Calculated properties

Q: What does r2SCAN+rVV10 give for the etch step (*Si)3SiF + FNO(g) → (*Si)2SiF2 + *Si(NO) (FNO breaking the Si-Si back bond) on Si(111), with one F on each top Si atom (1.15 nm² cell) (remark: this method missed its lab check on barriers; a lower path may exist; a structure isn't fully relaxed; its electronic state is in doubt; the path was followed in a higher electronic state)?
A: The ΔE‡ from an intermediate is 0.54 eV.